Computed values

Calculations on sylvanite (AgAuTe<sub>4</sub>) with AM05 yield an elastic stiffness constant C<sub>33</sub> of 87.1 GPa, an elastic stiffness constant C<sub>44</sub> of 17.7 GPa and an elastic stiffness constant C<sub>66</sub> of 30.5 GPa.
Calculations on skutterudite rhodium triarsenide with rev-vdW-DF2 yield an elastic stiffness constant C<sub>33</sub> of 228 GPa, an elastic stiffness constant C<sub>44</sub> of 70.6 GPa and an elastic stiffness constant C<sub>66</sub> of 70.6 GPa.
Calculations on C-type lutetia with rev-vdW-DF2 yield an elastic stiffness constant C<sub>33</sub> of 241 GPa, an elastic stiffness constant C<sub>44</sub> of 79.3 GPa and an elastic stiffness constant C<sub>66</sub> of 79.3 GPa.
With PBE0, we obtain for β-HfB<sub>2</sub>O<sub>5</sub> an elastic stiffness constant C<sub>33</sub> of 464 GPa, an elastic stiffness constant C<sub>44</sub> of 160 GPa and an elastic stiffness constant C<sub>66</sub> of 133 GPa.